According to RPBE, Co4HfZrSi4 in C2/m has a calculated band gap of 0.0 eV.

According to rVV10, a nanosheet of SnPtSe4 in P2/m (4 layers thick) has an electron affinity of 5.1 eV.